DFT results

Formula & Case & Theory & Remark & ΔG_rxn at 25 °C [kJ mol⁻¹] \\
\hline
solution-phase reaction HF + SiH(OH)(SiH₃)(SnH₃) → SiF(OH)(SiH₃)(SnH₃) + H₂ (solvent: water) & un-ionized molecules at 1 M in pure water, without explicit solvation & DLPNO-CCSD(T)/CBS//B3LYP-D4 plus ωB97M-V/SMD solvation & checked against only a few measurements; the continuum hydrates HF too weakly & -104.6 \\